Crystal, Space group, Case, Functional, Remark, Result
H diffusion in bulk hcp Ti, -, -, RPBE, the same calculation in r2SCAN missed its lab check, migration barrier of the interstitial H 0.47 eV
"SiH3Cl* dissociation to SiH3* + Cl* over Si-precovered, Si-terminated TaSi2(10-12) (11.8 adatoms/nm²)", -, periodic surface cell of 1.53 square nanometres, rev-vdW-DF2, -, Si-Cl distance in the transition state (breaking bond) 2.34 Å; magnitude of the transition state's imaginary frequency (rigid slab) 148 cm-1; net Bader charge on the adsorbate in the transition state -0.14 e; zero-point correction to the forward barrier -0.02 eV
alpha-Al2O3, R-3c, "Ga on Al's site next to Zn on Al's site, charge 0, spin 1/2, about C1 symmetry, nucleus: Zn with 5 O at 1.91 to 2.16 Å, part of the defect, 2.26 Å from the atom with the most spin", r2SCAN on HSE06 geometries, "HSE06, which gave the structure, may spread the hole too far", quadrupole coupling eQVzz/h of ⁶⁷Zn 29.8 MHz; net spin on the atom (in its Voronoi cell) 0.090 electrons
amorphous Ga-Zn oxide (Ga:Zn = 2:1), -, "O atom (of a hydroxyl; neighbours Ga at 1.92 Å (which has 4 O), Zn at 2.05 Å (3 O), Zn at 2.28 Å (5 O); H at 1.008 Å; 1.01 Å from the defect) at interstitial H (charge -1; as a hydroxyl; nearest metals Ga at 2.3 Å, Zn at 2.4 Å, Ga at 2.5 Å, Ga at 2.5 Å and Zn at 2.7 Å)", r2SCAN meta-GGA, "not checked against measurements; a learned potential made the glass; metals trap two of the electrons; includes a lasting rearrangement of the glass; without the cell's charged background, about 0.2 eV higher per unit of positive charge; with the core hole its sign may differ", initial-state O 1s binding-energy shift (relative to its element's mean in the defect-free film) 0.56 eV; initial-state O 1s binding-energy shift (relative to the same atom without the defect) 1.94 eV